DFT results

Li2PtS2 in #71
functional: r2SCAN+rVV10
computed minimum vertical gap between the valence and conduction bands: 1.76 eV

Cs2V5O13 in #107
functional: a test of r2SCAN+U's magnetic order (no splitting calculated)
HSE06-calculated average altermagnetic (AM) splitting of opposite-spin bands: 0.000 eV

BiSnO2Br in P4/mmm
functional: HSE06
computed energy band gap: 0.45 eV

FeRhF6 in #148
functional: r2SCAN+U
max. atomic moment: 4.06 μB
saturation magnetization: 0.60 T
energy gain of the FM state over the most stable alternative spin configuration: 3.7 meV per magnetic atom

Ba4Zr5O14 in Cmmm
functional: diffusion Monte Carlo on cohesion (with LDA's fixed nodes)
E_coh (DMC): 6.89 eV atom⁻¹

MnPa2O6 in #136
functional: r2SCAN+U
computed energy band gap: 2.59 eV

ScTaOs2 in #225
functional: r²SCAN
computed energy band gap: 0.00 eV

OsTe2 in Pa-3
functional: r²SCAN
density ρ: 11.07 g/cm3
ΔE vs. competing phases: 15 meV/atom
cohesive energy: 4.35 eV atom⁻¹

Po2S3 in #62
functional: r2SCAN+rVV10
net magnetic moment μ: 0.00 Bohr magnetons per atom

CeScGe in #139
functional: r²SCAN
cell volume per atom: 25.2 A^3/atom

YCuTe2 in #160
functional: r²SCAN
cell volume per atom: 29.0 A^3/atom

Cs2HfTe3 in C2/m, no spin
functional: PBE
computed minimum vertical gap between the valence and conduction bands: 1.10 eV

HfTa2V6 in I41/amd
functional: PBE
bulk modulus K: 177 GPa

Eu2AlTaO6 in #225
functional: r²SCAN
computed minimum vertical gap between the valence and conduction bands: 0.39 eV

MnCoPt2Al2 in #123
functional: r²SCAN
formation enthalpy: -0.78 eV atom⁻¹

Mg3Pb in #221
functional: r²SCAN
formation enthalpy: -0.09 eV atom⁻¹